{"compound": "clean copper (111) surface", "system": "reaction [C2H3O2]* + Ru(PhEt)(Et-chd) → [C2H3O2]Ru(PhEt)* + Et-chd (Ru(PhEt)(Et-chd) = (1-ethyl-1,4-cyclohexadiene)(ethylbenzene)ruthenium) at a full inhibitor layer of acetic acid (bound by AcOH → C2H3O2* + ½ H2; 6.7 per nm²), supercell area of 1.48 nm²", "method": "rev-vdW-DF2//r²SCAN+rVV10", "remark": "not checked against measurements; from a constrained structure, not a true saddle; the true top may be higher", "ΔETS (vs. separated reactants) [eV]": 1.65, "activation energy from the adsorbed state [eV]": 2.15}
{"compound": "amorphous SiO2 with 4.1×10¹⁴ OH/cm²", "system": "reaction O-H* + Ru(EtCp)2 → O-Ru(EtCp)* + EtCpH (Ru(EtCp)2 = bis(ethylcyclopentadienyl)ruthenium) at a full inhibitor layer of phenol (bound by phenol + OH* → C6H5O* + H2O; 4.1 per nm²), less one molecule per cell,, supercell area of 1.45 nm²", "method": "optB88-vdW//r²SCAN+rVV10", "remark": "not checked against measurements; from a constrained structure, not a true saddle; one patch of a glass that a learned potential made; the slab has a lower form", "ΔETS (vs. separated reactants) [eV]": 4.86, "activation energy from the adsorbed state [eV]": 6.00}
{"compound": "amorphous HfO2 with 6.7×10¹⁴ OH/cm²", "system": "reaction [C7H5O2]* + HfCl4 → Cl* + [C7H5O2]HfCl3* at a full inhibitor layer of benzoic acid (bound by PhCOOH + OH* → C7H5O2* + H2O; 5.0 per nm²), supercell area of 1.19 nm²", "method": "rev-vdW-DF2//r²SCAN+rVV10", "remark": "not checked against measurements; from a constrained structure, not a true saddle; one patch of a glass that a learned potential made", "ΔETS (vs. separated reactants) [eV]": 3.38, "activation energy from the adsorbed state [eV]": 3.76}
{"compound": "clean ruthenium (0001) surface", "system": "reaction [C7H7N]H* + Ru(EtCp)2 → [C7H7N]Ru(EtCp)* + EtCpH (Ru(EtCp)2 = bis(ethylcyclopentadienyl)ruthenium) at a full inhibitor layer of p-toluidine (bound by toluidine → C7H8N* + ½ H2; 1.9 per nm²), supercell area of 1.57 nm²", "method": "optB88-vdW//r²SCAN+rVV10", "remark": "not checked against measurements", "ΔETS (vs. separated reactants) [eV]": 1.77, "activation energy from the adsorbed state [eV]": 2.79, "energy of the adsorbed products relative to the separated reactants [eV]": 1.65, "energy of the separated products relative to the separated reactants [eV]": 1.54}